Task: estimate the r2SCAN+D3(BJ) result for AlNaP2Se4S2 [P1].
Answer: mean electron mass 0.42 m_e